Computed values

* Al<sub>3</sub>V in I4/mmm, tI8 D0₂₂, stretched along [001] under uniaxial stress: r2SCAN (remark: run without spin, though a magnetic state lies lower at the highest stress; past the first instability in r2SCAN) distance between the V-Al neighbours that the load stretches most (at 17.5% tensile strain) 3.044 Å, distance between the V-Al neighbours that the load stretches most (at 20% tensile strain) 3.084 Å, distance between the V-Al neighbours that the load stretches most (at 22.5% tensile strain) 3.125 Å, distance between the V-Al neighbours that the load stretches most (at 25% tensile strain) 3.165 Å, distance between the V-Al neighbours that the load stretches most (at 27.5% tensile strain) 3.206 Å, distance between the V-Al neighbours that the load stretches most (at 30% tensile strain) 3.248 Å